{"formula": "O6 Sc3 Y1", "sg": "Ia-3, No. 206", "case": "Pb on the Y site (Pb_{Y})", "xc": "the study of a defect (r2SCAN, against HSE06's band edges)", "defect formation energy at mid-gap under the most favorable growth conditions [eV]": 1.05}
{"formula": "trigonal magnesium arsenide", "case": "Ge on the As site (Ge_{As})", "xc": "the study of a defect (r2SCAN+rVV10, against HSE06's band edges)", "defect formation energy at mid-gap under the most favorable growth conditions [eV]": 0.51}
{"formula": "CuAu-ordered In0.5Ga0.5P", "case": "Ca on the In site (Ca_{In})", "xc": "the study of a defect (r2SCAN, against HSE06's band edges, with one trapped carrier's self-interaction removed)", "defect formation energy at mid-gap under the most favorable growth conditions [eV]": 1.81}
{"formula": "Bi3 Sb1 Te6", "sg": "R-3m, No. 166", "case": "Fe interstitial (Fe_{i})", "xc": "the study of a defect (r2SCAN+rVV10, against HSE06's band edges)", "defect formation energy at mid-gap under the most favorable growth conditions [eV]": 1.18, "energy to form the interstitial from its elemental reservoir at a mid-gap Fermi level [eV]": 1.18}
{"formula": "SnGe3Te4", "sg": "R3m", "case": "interstitial Zn", "xc": "the study of a defect (r2SCAN+rVV10, against HSE06's band edges)", "defect formation energy at mid-gap under the most favorable growth conditions [eV]": 2.42, "energy to form the interstitial from its elemental reservoir at a mid-gap Fermi level [eV]": 1.49}
{"formula": "MgZn2Te3", "sg": "Cc", "case": "interstitial Zn", "xc": "the study of a defect (r2SCAN+rVV10, against HSE06's band edges)", "defect formation energy at mid-gap under the most favorable growth conditions [eV]": 2.03, "energy to form the interstitial from its elemental reservoir at a mid-gap Fermi level [eV]": 2.03}
{"formula": "Al2SnO5", "sg": "Cmcm", "case": "interstitial Ni", "xc": "the study of a defect (r2SCAN, against HSE06's band edges)", "defect formation energy at mid-gap under the most favorable growth conditions [eV]": 1.01, "energy to form the interstitial from its elemental reservoir at a mid-gap Fermi level [eV]": 1.01}
{"formula": "scandium molybdate (Sc2Mo3O12)", "sg": "Pbcn, No. 60", "case": "Ni interstitial (Ni_{i})", "xc": "the study of a defect (r2SCAN, against HSE06's band edges)", "defect formation energy at mid-gap under the most favorable growth conditions [eV]": -0.04, "energy to form the interstitial from its elemental reservoir at a mid-gap Fermi level [eV]": -0.04}